tetragonal MoB, (110)-oriented surface, film 5.5 angstroms in thickness; r2SCAN; computed bandgap 0.00 eV [experiment: bulk MoB (α, I41/amd): band gap = 0 eV (metallic, no gap)]
PbSi5C6 in Cm; HSE06; computed bandgap 1.65 eV
GeSiN2O in Cm; HSE03; computed bandgap 4.75 eV
PtIn2 in Fm-3m, (111) surface, 7.3 Å film; PBE; computed bandgap 0.00 eV
Sb2S3 in Pnma, freestanding sheet, 1-layer; HSE06@PBE; computed bandgap 1.76 eV [experiment: bulk Sb2S3 (Pnma): band gap = 1.78 eV (direct)]
MgCo6Si4Ge2 in P3m1; RPBE; computed bandgap 0.00 eV
CaZnF4 in Cmmm, (010)-oriented surface, film 7.1 angstroms in thickness; PBEsol; computed bandgap 4.81 eV
Sc3AlN4 in R-3m, (11-20)-oriented surface, film 4.7 angstroms in thickness; SCAN (remark: doubtful: so small a gap may close between the k-points); computed bandgap 0.06 eV